## an O vacancy with added H near the interface of GeO2 on Ge(001), 0.4 Å into the amorphous GeO2 from interface 1
DFT (r2SCAN) results
remark: one site in one model; shallow levels aren't counted; the passivant doesn't stay bonded at the defect
thermodynamically stable charge state with the Fermi level at the Ge valence band maximum: 1 e
q at EF = E_CBM of Ge: -1 e